compound  space group  theory  remark  result
Al1 Na1 S2  R-3m, #166  r2SCAN+D4  doubtful  hole mass (harmonic mean over directions) 0.797 m_e
H1 Lu1 O1 Se1  P2_1/m, #11  BLYP  doubtful  hole mass (harmonic mean over directions) 0.773 m_e
Al1 B2 Ga2 Sb5  R3m, #160  HSE06  doubtful: the gap is so narrow that the bands may be inverted  hole mass (harmonic mean over directions) 0.146 m_e
Al1 Rb1 Te2  I4/mcm, #140  GGA-PBEsol  -  hole mass (harmonic mean over directions) 0.656 m_e
Al1 Ga2 In1 O6  P1, #1  LDA  doubtful  hole mass (harmonic mean over directions) 2.371 m_e
Be1 S3 Te1 Zn3  P3m1, #156  GGA-PBEsol  -  hole mass (harmonic mean over directions) 0.277 m_e; shear modulus (Hill average) 31.87 GPa; Young's modulus (Hill average) 83.08 GPa; elastic constant C11 111.6 GPa; elastic constant C12 49.28 GPa
InAl2Te3  C2/m  HSE06+D3(BJ)  -  hole mass (harmonic mean over directions) 0.398 m_e; shear modulus (Hill average) 15.33 GPa; Young's modulus (Hill average) 38.80 GPa; highest zone-centre vibration of the computed cell 432.4 cm⁻¹; Poisson's ratio (Hill average) 0.265
As2 Cd1 Mg1 O8 Sr1  R3, #146  AK13  doubtful  hole mass (harmonic mean over directions) 4.838 m_e
As2 Cs3 Cu3  R-3m, #166  HSE06  -  hole mass (harmonic mean over directions) 0.887 m_e
MgZnGeO4  Cmc21  MS1  -  hole mass (harmonic mean over directions) 1.576 m_e
Ge1 Hf1 O8 Pb2  Imm2, #44  r²SCAN  -  hole mass (harmonic mean over directions) 1.694 m_e
K1 La1 O6 Zr2  Imm2, #44  r²SCAN  doubtful  hole mass (harmonic mean over directions) 4.757 m_e
Li3H2F  Immm  r²SCAN  -  hole mass (harmonic mean over directions) 0.930 m_e
Rb2 S4 Sc1 Y1  P-3m1, #164  SCAN+rVV10  -  hole mass (harmonic mean over directions) 0.675 m_e
La2Si2O7  C2/m  r2SCAN+D3(BJ)-ATM  doubtful  hole mass (harmonic mean over directions) 2.309 m_e
F5 H2 In1  P1, #1  LDA  doubtful  hole mass (harmonic mean over directions) 5.487 m_e